DFT results

* NiZnTe [P4/nmm]: hybrid DFT (HSE06) calculated energy gap 0.00 eV